First-principles data

compound; space group; case; method; average outward breathing displacement of the defect's nearest neighbours [Å]; maximum change in position of a host atom [Å]
Lu2CdS4; I41/amd; neutral S on the Cd site (SCd), 28-atom simulation cell; PBEsol; -0.010; 0.221